| crystal | symmetry | case | functional | remark | result | measured |
|---|---|---|---|---|---|---|
| Co2MnZn4 | R-3m | - | r²SCAN | doubtful: the cells may differ in a second way, such as a distortion that only some of them made, so their differences needn't come from the stated change | lowest optical phonon at the zone centre (negative if imaginary) 109.5 cm⁻¹ | - |
| AsLa2Te | R-3m | +1% biaxial strain in the (11-20) plane, other dimensions held | PET-OMat-S (machine-learned potential) | - | lowest optical phonon at the zone centre (negative if imaginary) 90.23 cm⁻¹ | - |
| HfLi | P4/nmm | - | r²SCAN+SOC | - | volume 21.2 Å³/atom | - |
| KO3Ta | R-3 | - | DD-RSH-CAM | - | computed band gap 8.22 eV | KO3Ta (cubic perovskite, Pm-3m): band gap = 3.62 eV (286 K, second of two analyses of same data, Faraday effect) |
| AgRh2Ru | P3m1 | - | TASK | - | computed band gap 0.00 eV | - |
| AuBi3In2 | Cm | - | r²SCAN | - | volume 28.5 Å³/atom | - |
| BeCd3S2Se2 | R3m | +0.5% biaxial strain in the (10-10) plane | PET-MAD-S 1.6 (machine-learned potential) | - | volume 24.2 Å³/atom | - |
| HgNaTe | C2/m | - | DD-PBE0 | - | computed band gap 1.71 eV | - |
| Cr4VZr | F-43m | - | HSE | - | computed band gap 0.00 eV | - |
| monoclinic BaBiO3 | C2/m | - | GGA-PBEsol | - | density of states within about 0.2 eV of the Fermi level 0.061 states/eV per atom | - |
| FeHf5S6 | P-31m | - | HSE | not the ground state | density of states within about 0.4 eV of the Fermi level 0.279 states/eV per atom; spin polarisation near the Fermi level 10.14 %; largest spin moment on one atom 3.272 μB | - |
| Rb3AuI2 | Immm | - | PET-OMAD-S (machine-learned potential) | - | lowest optical phonon at the zone centre (negative if imaginary) 30.38 cm⁻¹ | - |
| Al3As3In2P2 | Imm2 | - | PET-OMat-S (machine-learned potential) | without LO-TO splitting | top optical phonon 405 cm-1 | - |
| W3TiC4 | P-6m2 | - | PBEsol+DMFT | - | largest lasting moment of a d shell in the paramagnet 0.214 μB; largest instantaneous moment of a d shell 1.531 μB; mass enhancement of the quasiparticles 1.121 | - |
| AgCs3Te | P63/m | -1% uniaxial strain along [0001] | HSE | - | energy relative to the unstrained cell 0.380 meV/atom; uniaxial stress, positive in tension -0.246 GPa | - |
| Al2CuRu | P63mc | - | GGA-PBEsol | - | bulk modulus 148 GPa | - |
| LiBeAs | P63/mmc | - | PET-OMat-S (machine-learned potential) | - | energy of formation -0.45 eV/atom | - |
| Mg5S2Te4Zn | P3m1 | -1.2% biaxial strain in the (0001) plane | AM05 | - | energy relative to the unstrained cell 1.680 meV/atom; mean in-plane stress, positive in tension -0.955 GPa | - |
| Cu2GaInS4 | I-4 | - | HSE | - | lowest optical phonon at the zone centre (negative if imaginary) 74.51 cm⁻¹ | - |
| InLaSc | P4/nmm | - | GGA-PBEsol | - | energy of formation -0.34 eV/atom | - |
| AgAsSe | Pnma | - | GGA-PBEsol | - | bulk modulus 54 GPa | - |
| Ge2SSeTe2 | C2 | on the lattice of Sn2SSeTe2 | rev-vdW-DF2 | - | computed band gap 0.47 eV | - |
| TiSi3O8 | P-4 | - | AM05 | - | computed band gap 4.37 eV | - |
| C6PbSi5 | P31m | - | GFN1-xTB (tight binding) | - | computed band gap 2.79 eV | - |
| Al2GaInO6 | R-3 | - | r²SCAN | - | volume 10.5 Å³/atom | - |
| NbRu5 | Cmmm | on the lattice of NbNi5 | r²SCAN+rVV10 | - | density of states within about 0.2 eV of the Fermi level 0.755 states/eV per atom | - |
| LiAlS2 | P63/mmc | - | GGA-PBEsol | - | computed band gap 1.85 eV | - |
| Al2NP | P3m1 | at 2.5 GPa | WC | - | computed band gap 0.00 eV | - |
| Li2Ta3 | I4/mmm | - | GGA-PBEsol | - | density of states within about 0.4 eV of the Fermi level 0.750 states/eV per atom | - |
| CCoN2 | P63/mmc | -2% biaxial strain in the (0001) plane | r²SCAN+rVV10 | - | volume 8.5 Å³/atom | - |
| ClH2HgN | Pmma | -1% uniaxial strain along [010] | r²SCAN+D3(BJ) | without LO-TO splitting | top optical phonon 3369 cm-1 | - |
| GeNNiSr | P4/nmm | - | SevenNet-0 (machine-learned potential) | without LO-TO splitting | top optical phonon 640 cm-1 | - |